DFT results

Crystal	Space group	System	Theory	Remark	Conduction-band effective mass [mₑ]	experimental value
zirconium germanate	Cmmm, no. 65	-	PBEsol	-	0.37	-
beta-GaSe	P63/mmc	-	r²SCAN+D3(BJ)	doubtful	0.14	electron mass = 0.5 m_e (hexagonal, in the basal plane)
ordered LiScTe0.5Se1.5	R3m, no. 160	-	PBEsol	-	1.82	-
Al6Ga2PAs7	Cm	-	PBE	-	0.10	-
SnGeSe2	Pmc21	-	LDA	-	0.23	-
ordered GeS0.5Se0.5	P21/m, no. 11	-	mBJ	doubtful	0.34	-
Sr2H2BrCl	P4mm, no. 99	-	WC	-	0.55	-
Al2Ga4Se3S3	-	sheet	r²SCAN	doubtful	0.53	-
LaYH6O6	P-6, no. 174	-	WC	-	0.54	-
Ba4Cl5F3	Pm, no. 6	-	r²SCAN+rVV10	-	0.84	-
Ge2CO2	I-4m2	sheet, 5 layers	PBEsol+D3(BJ)	-	0.28	-
In5P3As2	I-4m2	-	PBE+D3(BJ)	doubtful: the gap is so narrow that the bands may be inverted	0.02	-